Computed values

According to RPBE, La2Pt2InSnGe2 (112) [Pmmn, No. 59] has an adsorption energy of H by RPBE of -0.11 eV, an adsorption energy of CH3 by RPBE of 0.75 eV and an adsorption energy of H less that of CH3 by RPBE of -0.87 eV.
According to RPBE, half-Heusler MgPtSn (111) has an adsorption energy of H by RPBE of -0.24 eV, an adsorption energy of OH by RPBE of -0.41 eV and an adsorption energy of H less that of OH by RPBE of 0.18 eV.
At the RPBE level, NdNi2Sn2 (103) [I4/mmm, No. 139] shows an adsorption energy of H by RPBE of -0.03 eV, an adsorption energy of N by RPBE of 0.28 eV and an adsorption energy of H less that of N by RPBE of -0.30 eV.
At the RPBE level, HfZrGe2 (120) [Pmn21, No. 31] shows an adsorption energy of H by RPBE of -0.10 eV, an adsorption energy of N by RPBE of -0.59 eV and an adsorption energy of H less that of N by RPBE of 0.50 eV.
According to RPBE, CrFeP2 (011) [Pmc21, No. 26] has an adsorption energy of H by RPBE of -0.36 eV.
At the RPBE level, cubic Laves phase PrPt2 (100) shows an adsorption energy of H by RPBE of -0.51 eV, an adsorption energy of CH3 by RPBE of 0.55 eV and an adsorption energy of H less that of CH3 by RPBE of -1.06 eV.
At the RPBE level, Ca3NiCu2 (010) [C2/c, No. 15] shows an adsorption energy of H by RPBE of -0.35 eV, an adsorption energy of N by RPBE of -0.14 eV and an adsorption energy of H less that of N by RPBE of -0.22 eV.
According to RPBE, the (114) surface of Pd2CuAg5 [I4mm] has an adsorption energy of H by RPBE of -0.10 eV.
At the RPBE level, the (100) surface of ZrSb [P213] shows an adsorption energy of H by RPBE of -0.37 eV.
According to RPBE, ZrCu2P2 (01-11) [P-3m1, No. 164] has an adsorption energy of H by RPBE of 0.75 eV, an adsorption energy of OH by RPBE of -0.47 eV and an adsorption energy of H less that of OH by RPBE of 1.22 eV.
At the RPBE level, VNi2Pd4Pt3 (001) [P2/m, No. 10] shows an adsorption energy of H by RPBE of -0.29 eV, an adsorption energy of OH by RPBE of 0.97 eV and an adsorption energy of H less that of OH by RPBE of -1.26 eV.
At the RPBE level, the (001) surface of HfSiAs [P4/nmm] shows an adsorption energy of H by RPBE of -0.17 eV, an adsorption energy of OH by RPBE of 0.35 eV and an adsorption energy of H less that of OH by RPBE of -0.53 eV.